r²SCAN gives an In atom (neighbours O at 2.10, 2.11, 2.13, 2.21 and 2.29 Å; nearest metal Zn at 3.19 Å; 4.59 Å from the defect) at an O vacancy holding one H (charge 0; as H on metal; the missing O was bonded to 1 Ga and 3 Zn; nearest metals Zn at 1.5 Å, Zn at 1.9 Å, Zn at 2.3 Å, Ga at 2.5 Å and In at 3.6 Å) in amorphous phase of In-Ga-Zn-O with 1:3:6 cation stoichiometry (remark: a learned potential made the glass; it may ionize in a larger cell; this form is never the stable one in HSE06) a N_s↑ − N_s↓ in the atom's PAW sphere of 0.006 electrons, a spin-up minus spin-down p occupancy of the atom's PAW sphere of 0.004 electrons and a spin-up minus spin-down d occupation in the atom's PAW sphere of 0.001 electrons.